Compound  System  Functional  r(Ge–Br) for the bond made in the reaction [Å]  Bond order (Mayer) of the Ge–Br bond formed on going from reactants to products
post-reactive complex for MoO$_{2}$Br$_{2}$ + GeH$_{4}$ → MoH(O)$_{2}$Br + GeH$_{3}$Br (ligand exchange, gas phase)  in the singlet electronic state  ωB97X-D3(BJ)  2.33  0.88